First-principles data

tellurium-doped 4H-SiC (P6_3mc) with [Te_Si] = 7.6×10²⁰ cm⁻³ (1.56% of that sublattice), neutral dopants periodically arranged on hexagonal sites (4 C neighbors, symmetry 3m), undoped lattice constants from r2SCAN, SOC omitted by LAK on r²SCAN geometries (remark: not checked against measurements; another form is close in energy, and other methods may prefer it) -> calculated mean energy of the Te p level in the gap (above the valence band edge) 2.03 eV, calculated bottom of the Te p level in the gap (above the valence band edge) 1.79 eV, calculated top of the Te p level in the gap (above the valence band edge) 2.11 eV, occupancy of the Te p level in the band gap 100 %, share on Te of the Te p level in the gap 33 %
P63mc 4H-SiC with 6.25% Te occupancy of the C sublattice (3.0×10²¹ cm⁻³), neutral dopants periodically arranged on hexagonal sites (4 Si neighbors, symmetry 3m), undoped lattice constants from r2SCAN, SOC omitted by HSE06 on r²SCAN geometries (remark: not checked against measurements; another form is close in energy, and other methods may prefer it; the valence band edge is ill-defined) -> calculated mean energy of the Te p level in the gap (above the valence band edge) 0.64 eV, calculated bottom of the Te p level in the gap (above the valence band edge) 0.62 eV, calculated top of the Te p level in the gap (above the valence band edge) 0.68 eV, occupancy of the Te p level in the band gap 100 %, share on Te of the Te p level in the gap 43 %